{"compound": "Sr5Ge3", "space_group": "I4/mcm, #140", "system": "substitutional lanthanum on the strontium site (La_{Sr}) (4-fold site), 10% La substitution", "method": "r2SCAN", "remark": "doubtful: the average over energy may be far from the value at the Fermi level itself, and can even change the other way", "density of states within about 0.4 eV of the Fermi level [states/eV per atom]": 0.330}
{"compound": "Al4Ir5Mo", "space_group": "P4/mmm, #123", "system": "neutral iridium vacancy (V_{Ir}) (site 3 of 3), 40-atom simulation cell", "method": "PBEsol", "density of states within about 0.4 eV of the Fermi level [states/eV per atom]": 0.284}
{"compound": "CaPtSb", "space_group": "Pnma", "system": "As substituting for Sb, 12.5% As", "method": "HSE06", "density of states within about 0.4 eV of the Fermi level [states/eV per atom]": 0.320}
{"compound": "AlTaTi6C4", "space_group": "P-6m2, #187", "system": "neutral titanium-on-tantalum antisite (Ti_{Ta}), 48-atom simulation cell", "method": "PBEsol", "density of states within about 0.4 eV of the Fermi level [states/eV per atom]": 0.470}
{"compound": "MoWTa2Se8", "space_group": "P3m1, #156", "system": "substitutional sulfur on the selenium site (S_{Se}) (site 1 of 8), substituted fraction x = 1/24", "method": "HISS", "density of states within about 0.4 eV of the Fermi level [states/eV per atom]": 0.282}
{"compound": "TiZrHf2N4", "space_group": "P4mm, #99", "system": "substitutional sulfur on the nitrogen site (S_{N}) (next to 1 Hf, 1 Ti and 4 Zr), substituted fraction x = 1/16", "method": "r2SCAN", "density of states within about 0.4 eV of the Fermi level [states/eV per atom]": 0.364}
{"compound": "Ga3Ir4Mn", "space_group": "I4/mmm, #139", "system": "neutral gallium-on-manganese antisite (Ga_{Mn}), 32-atom simulation cell", "method": "PBEsol", "density of states within about 0.4 eV of the Fermi level [states/eV per atom]": 0.314, "spin polarisation near the Fermi level [%]": 40.15, "net spin moment of the cell [μB]": 13.6, "largest spin moment on one atom [μB]": 3.652}
{"compound": "Rh4TiCa2As3", "space_group": "P-4m2, #115", "system": "neutral interstitial rhodium (Rh_{i}), 30-atom simulation cell", "method": "LDA", "density of states within about 0.4 eV of the Fermi level [states/eV per atom]": 0.580}
{"compound": "Ga4Pd3Ba", "space_group": "P4/mmm, #123", "system": "neutral gallium vacancy (V_{Ga}), 32-atom simulation cell", "method": "HISS", "density of states within about 0.4 eV of the Fermi level [states/eV per atom]": 0.345}
{"compound": "Zn3NiPt2La3", "space_group": "P-62m, #189", "system": "neutral interstitial platinum (Pt_{i}), 27-atom simulation cell", "method": "HSE06", "density of states within about 0.4 eV of the Fermi level [states/eV per atom]": 0.509}
{"compound": "Pd6S", "space_group": "P-31c", "system": "Pt substituting for Pd, 1 in 36", "method": "r2SCAN", "density of states within about 0.4 eV of the Fermi level [states/eV per atom]": 0.590}
{"compound": "Sc3N2", "space_group": "P-3m1, #164", "system": "substitutional carbon on the nitrogen site (C_{N}), substituted fraction x = 1/14", "method": "HSE06", "density of states within about 0.4 eV of the Fermi level [states/eV per atom]": 0.261}
{"compound": "AuRu2Ti3", "space_group": "P4/mmm, #123", "method": "r2SCAN", "density of states within about 0.4 eV of the Fermi level [states/eV per atom]": 0.702}
{"compound": "WRh3", "space_group": "P63/mmc", "system": "Cr substituting for W, 1 in 6", "method": "r2SCAN", "density of states within about 0.4 eV of the Fermi level [states/eV per atom]": 0.763, "spin polarisation near the Fermi level [%]": 14.54, "net spin moment of the cell [μB]": 2.063, "largest spin moment on one atom [μB]": 2.901}
{"compound": "2H-NbS2", "system": "substitutional scandium on the niobium site (Sc_{Nb}), 12.5% Sc substitution", "method": "LDA", "remark": "doubtful: the cells may differ in a second way, such as a distortion that only some of them made, so their differences needn't come from the stated change", "density of states within about 0.4 eV of the Fermi level [states/eV per atom]": 0.609}
{"compound": "SnLaMg", "space_group": "P-62m, #189", "method": "HSE06", "density of states within about 0.4 eV of the Fermi level [states/eV per atom]": 0.668}